| Formula | Space group | System | Theory | Remark | Static ε_r | experimental value |
|---|---|---|---|---|---|---|
| NiAs-type MgTe | - | +1.5% biaxial (0001) strain at constant perpendicular cell length | AM05 | - | 20.8 | unstrained MgTe (β, wurtzite, P63mc): static permittivity 6.1 |
| MgCd3S3Se | No. 156 | (0001) biaxial strain, ε = -1.2% | r²SCAN | - | 8.3 | - |
| RbCaH2F | No. 123 | uniaxial strain ε = +0.8% along [100] | r²SCAN | - | 10.7 | - |
| Sr2H2BrI | No. 99 | - | r²SCAN+D3(BJ) | - | 8.5 | - |
| ordered Mg0.5Cd0.5Te | No. 115 | - | PBEsol | - | 9.6 | - |
| Cs3RbCu2AsP | Pm | - | r²SCAN | doubtful | 12.1 | - |
| Rb2BiSbO4 | No. 5 | uniaxial strain ε = +3% along [100] | r²SCAN | - | 10.8 | - |
| CsLiZn2P2 | No. 164 | - | PBEsol | doubtful | 18.1 | - |
| Ba2CaSe3 | P-3m1 | - | N12 | - | 14.5 | - |
| Au3TaS4 | P-43m | - | PBEsol | doubtful | 7.9 | - |
| GaAl2BN4 | I-42m | -2% biaxial strain in the (001) plane | PBEsol | - | 9.3 | - |
| NbN | No. 109 | - | PBEsol | doubtful | 26.8 | - |
| Na2SiSeO6 | No. 146 | - | r²SCAN | - | 7.5 | - |
| SrCa2As2 | No. 164 | (0001) biaxial strain, ε = +2.4% | r²SCAN+D3(BJ)-ATM | - | 13.5 | - |
| BaSrAl2Ga2O8 | No. 147 | - | r²SCAN | - | 13.7 | - |
| Mg3HfTi2Ir3Al3 | No. 44 | - | PBEsol | doubtful | 37.9 | - |
| In2S2Se | No. 109 | - | r²SCAN | - | 7.5 | - |
| CaY2O4 | No. 227 | - | r²SCAN | - | 12.6 | - |
| ordered MgS0.2Se0.8 | No. 139 | (001) biaxial strain, ε = -1.5% | r²SCAN | - | 16.6 | - |
| YLiS2 | P2/m | - | r²SCAN | - | 12.0 | - |
| bridgmanite (MgSiO3) | - | - | r²SCAN | - | 16.4 | MgSiO3 (phase not stated): static permittivity 6 (ceramic, at 1 MHz) |
| Na2TlBiI6 | No. 146 | - | PBEsol | - | 12.6 | - |
| CaBiAsO6 | No. 149 | - | r²SCAN | - | 11.3 | - |
| Cd2AlBiO6 | No. 146 | in the Mg2AlBiO6 lattice | r²SCAN | - | 17.9 | - |
| RbGaC2O6 | No. 148 | - | r²SCAN | - | 6.7 | - |
| CuInSO | No. 12 | - | PBEsol | doubtful | 11.1 | - |
| Sr2LuAgF8 | No. 139 | - | r²SCAN | - | 7.7 | - |
| orthorhombic ZnSiN2 | - | (001) biaxial strain, ε = +1% | PBEsol | - | 10.0 | - |
| MgLu2GeO6 | R3 | +1.2% biaxial strain in the (0001) plane | r²SCAN | - | 14.2 | - |
| ordered Mg0.75Zn0.25Se | No. 121 | - | PBEsol | - | 7.9 | - |
| Cu2SiS3 | No. 36 | uniaxial strain ε = -1% along [100] | PBEsol | - | 10.8 | - |
| MgCu2SiS4 | I-42m | +0.75% biaxial strain in the (001) plane | r²SCAN | - | 8.3 | - |